Hf2Zr3N4 (C2/m), (31-2) surface / DFT (r2SCAN) / work function: 2.67 eV
Ti4VGe3 (P-31m), (0001) face / DFT (r2SCAN) / work function: 3.44 eV
Ca2In3Sn3 (Pmmm), (112) face / DFT (r2SCAN) / work function: 3.71 eV
Sc4As2O (I4/mmm), (100) face / r2SCAN+rVV10 / work function: 3.34 eV
ScHf (P-6m2), (11-22) face / DFT-PBEsol / work function: 3.51 eV
TiNbB4 (P6/mmm), (10-13) face / r2SCAN+rVV10 / work function: 4.24 eV
Sc5GeTe5 (C2/m), (010) face / r2SCAN+rVV10 / work function: 4.02 eV
La3IrCd3 (R-3), (41-50) face / DFT (r2SCAN) / work function: 3.01 eV
Hf3Ta2Ge3 (P63/mcm), (10-10) surface / DFT (r2SCAN) / work function: 4.71 eV
Sr2ScIrO6 (C2/m), (31-1) surface / DFT (r2SCAN) / work function: 4.89 eV
LiY3Zn2 (P-3m1), (01-11) face / DFT (r2SCAN) / work function: 3.03 eV
Fe4Si (I4/m), (100) face / DFT (r2SCAN) / work function: 4.06 eV
L21 Rh2CuSn, (111) face / DFT (r2SCAN) / work function: 4.53 eV
CaAl2Si2 (I4/mmm), (116) surface / DFT (r2SCAN) / work function: 3.66 eV
Ta3W4 (I4/mmm), (107) face / DFT (r2SCAN) / work function: 4.84 eV
Y4HfN4 (R-3m), (10-17) face / DFT (r2SCAN) / work function: 2.62 eV
Cr3Ni7 (C2/m), (110) surface / DFT (r2SCAN) / work function: 4.49 eV
ZrCuGe (Pnma), (013) face / DFT (r2SCAN) / work function: 4.10 eV
CaB4 (P4/mbm), (201) face / DFT (LDA) / work function: 3.49 eV
Fe3Rh4Si (I4/mmm), (112) face / DFT (r2SCAN) / work function: 4.35 eV
Zr2SiAs3 (P-4m2), (001) surface / DFT (r2SCAN) / work function: 5.35 eV
Zr3ON (C2/m), (131) face / DFT (r2SCAN) / work function: 2.83 eV
Zr4O (R-3), (10-11) face / r2SCAN+rVV10 / work function: 3.34 eV
TiMoB (Cmcm), (150) face / r2SCAN+rVV10 / work function: 4.72 eV
Ta4GaB (P4/mcc), (111) face / DFT (r2SCAN) / work function: 3.81 eV
TaWB (Fmmm), (111) face / DFT (r2SCAN) / work function: 3.78 eV
TbMn4Al8 (I4/mmm), (001) face / DFT (r2SCAN) / work function: 3.59 eV
MgTiPt2 (P4/mmm), (102) face / DFT (r2SCAN) / work function: 4.16 eV
Mn2Pd7Sn3 (P-3m1), (11-20) face / DFT (r2SCAN) / work function: 4.54 eV
RuNbO4 (I41md), (110) face / r2SCAN+rVV10 / work function: 6.24 eV
NiRhSb6 (C2/m), (010) face, no spin / DFT-PBEsol / work function: 4.57 eV
Mg2AgIn (P4/mmm), (110) face / DFT (r2SCAN) / work function: 3.93 eV